DFT results

tetragonal CaLaCo4Ge4 [P4/mmm] by r2SCAN → cell parameter a 3.977 Å, cell parameter along the c axis 10.43 Å, theoretical density 7.099 g/cm3, ⟨d_NN⟩ 2.483 Å, shortest interatomic contact 2.313 Å
KBi2SbO6 [R3] by HSE06 → cell parameter a 5.948 Å, cell parameter along the c axis 15.47 Å
tetragonal Cd4S3Te [P-4m2] by r2SCAN → cell parameter a 4.299 Å, cell parameter along the c axis 11.96 Å
cubic Li2PtH6 [Fm-3m], Pt-site Fe, 1 of 8 replaced by r2SCAN → cell parameter a 6.678 Å, doped-site bond distance d_avg, averaged over the 6 nearest neighbours 1.566 Å, relative change in volume per atom -0.564 %
monoclinic TiHf2TaSe8 [P2/m] by r2SCAN+D3(BJ) → cell parameter a 6.303 Å, cell parameter along the b axis 3.638 Å, cell parameter along the c axis 12.35 Å, theoretical density 7.142 g/cm3, ⟨d_NN⟩ 2.618 Å, conventional-cell β 90.07 degrees
orthorhombic Mg2Cd3S4Se [Imm2], S-site Te (site 2 of 4), 1 of 20 replaced by HSE06 → cell parameter a 4.160 Å, cell parameter along the b axis 4.167 Å, cell parameter along the c axis 29.24 Å, doped-site bond distance d_avg, averaged over the 4 nearest neighbours 2.778 Å, relative change in volume per atom 1.322 %
tetragonal WPt5Cu4 [P4/mmm] by r2SCAN → cell parameter a 2.772 Å, cell parameter along the c axis 18.01 Å, theoretical density 16.97 g/cm3, ⟨d_NN⟩ 2.647 Å, shortest interatomic contact 2.614 Å
hexagonal Ta2NbMoSe8 [P-6m2] by r2SCAN+D3(BJ) → cell parameter a 3.414 Å, cell parameter along the c axis 25.90 Å
orthorhombic NbMoPd4 [Pmmm] by r2SCAN → cell parameter a 2.785 Å, cell parameter along the b axis 3.940 Å, cell parameter along the c axis 8.323 Å, theoretical density 11.18 g/cm3, ⟨d_NN⟩ 2.748 Å, shortest interatomic contact 2.715 Å
Ge3P4 [P-43m], Si substituting for Ge, 1 in 24 by r2SCAN → cell parameter a 5.221 Å, doped-site bond distance d_avg, averaged over the 4 nearest neighbours 2.286 Å, relative change in volume per atom -0.362 %
orthorhombic Pt2CuAl5 [Cmmm] by r2SCAN → cell parameter a 5.547 Å, cell parameter along the b axis 14.88 Å, cell parameter along the c axis 2.825 Å, theoretical density 8.383 g/cm3, ⟨d_NN⟩ 2.654 Å, average distance from Pt to its 12 nearest neighbors 2.722 Å
BeO [Pm-3n], N substituting for O, 1 in 24 by r2SCAN → cell parameter a 4.648 Å, doped-site bond distance d_avg, averaged over the 4 nearest neighbours 1.672 Å, relative change in volume per atom 0.394 %
rhombohedral Ti2Cr2C3N [R-3m] by r2SCAN → cell parameter a 2.946 Å, cell parameter along the c axis 28.77 Å, theoretical density 5.751 g/cm3, ⟨d_NN⟩ 2.057 Å, shortest interatomic contact 2.010 Å
cubic IrSn2 [Fm-3m], Sn-site Nb, 1 of 16 replaced by r2SCAN → cell parameter a 6.348 Å, doped-site bond distance d_avg, averaged over the 4 nearest neighbours 2.632 Å, relative change in volume per atom -0.621 %
rhombohedral CuInHf2O6 [R3] by r2SCAN+D3(BJ) → cell parameter a 5.410 Å, cell parameter along the c axis 14.61 Å
rhombohedral UO2F2 [R-3m], O-site S, 1 of 14 replaced by rVV10 → cell parameter a 4.250 Å, cell parameter along the c axis 15.73 Å, mean shortest interatomic distance from the doping site 2.285 Å, relative change in volume per atom 5.367 %
tetragonal Hf3ZrO8 [I-42m] by r2SCAN → cell parameter a 5.067 Å, cell parameter along the c axis 10.42 Å, theoretical density 9.370 g/cm3, ⟨d_NN⟩ 2.060 Å, average distance from Hf to its 4 nearest neighbors 2.060 Å
NbW3S7Se [P3m1], Br substituting for S (site 6 of 7), 1 in 21 by r2SCAN+D3(BJ) → cell parameter a 3.229 Å, cell parameter along the c axis 24.63 Å, doped-site bond distance d_avg, averaged over the 3 nearest neighbours 2.633 Å, relative change in volume per atom -0.066 %
trigonal In2Ga2S3Te [P3m1] by r2SCAN+D3(BJ) → cell parameter a 3.855 Å, cell parameter along the c axis 16.36 Å
m-LaNbO4, La-site Mo, 1 of 4 replaced by PBEsol → cell parameter a 7.767 Å, cell parameter along the b axis 11.45 Å, cell parameter along the c axis 5.373 Å, doped-site bond distance d_avg, averaged over the 8 nearest neighbours 2.369 Å, relative change in volume per atom -4.352 %
orthorhombic SrCaMgPAs [Cmc2_1] by HSE06 → cell parameter a 4.310 Å, cell parameter along the b axis 16.63 Å, cell parameter along the c axis 7.259 Å
trigonal Zr3FeAl3Si2 [P31m] by r2SCAN → cell parameter a 6.597 Å, cell parameter along the c axis 3.930 Å
orthorhombic MgSiN2, Mg-site Mo, 1 of 8 replaced by HSE06 → cell parameter a 5.242 Å, cell parameter along the b axis 6.557 Å, cell parameter along the c axis 4.954 Å, doped-site bond distance d_avg, averaged over the 4 nearest neighbours 2.202 Å, relative change in volume per atom 0.687 %
orthorhombic AgBi3O4Br2 [Amm2], Bi-site Sn (site 2 of 3), 1 of 9 replaced by HSE06 → cell parameter a 5.537 Å, cell parameter along the b axis 5.549 Å, cell parameter along the c axis 12.70 Å, doped-site bond distance d_avg, averaged over the 4 nearest neighbours 2.099 Å, relative change in volume per atom -0.764 %